Simulation summary

formula; symmetry; theory; ε′(633 nm); ε″(633 nm)
Y3Cu8In; R3m, no. 160; r2SCAN meta-GGA; -4.5; 18
LuOs2Al10; Cmcm, no. 63; r2SCAN meta-GGA; 14; 29
Ag3Au2Bi2; C2/m, no. 12; r2SCAN meta-GGA; -12; 24
SrMgAl2; Cmcm; r2SCAN meta-GGA; -6.3; 22
Sr2Ag3Au2; C2/m, no. 12; r2SCAN meta-GGA; -10; 13
Ho3Ni6Al2; Im-3m, no. 229; r2SCAN meta-GGA; -13; 35
SrAg; Cmcm; r2SCAN meta-GGA; -8.6; 10
Mg2Ag7InSb2; Cmmm, no. 65; r2SCAN meta-GGA; -6.6; 20
LiCaSi2; Pnma, no. 62; r2SCAN meta-GGA; 7.9; 7.3
Y2ScPt2In3; Amm2, no. 38; r2SCAN meta-GGA; -5.6; 19
MgZrIr; Pnma, no. 62; r2SCAN meta-GGA; 5.0; 20
TaPt6Zn; P4/mmm, no. 123; r2SCAN meta-GGA; 11; 29
SrIrCuGe2; I-4m2; r2SCAN meta-GGA; -1.8; 5.3
Na2RaSn; Pmmn; r2SCAN meta-GGA; -0.17; 18
La2PdPt4Sb3; P-4m2; r2SCAN meta-GGA; 4.0; 17
ScZrFe2; P4/mmm, no. 123; r2SCAN meta-GGA; 3.3; 15